## atomically adsorbed hydrogen on CH3-covered NiSi2(111) (Si-terminated, initial CH3 coverage 3.5/nm²), 1.15 nm² cell
rev-vdW-DF2 results
minimum adsorbate–surface H–Si distance: 1.51 Å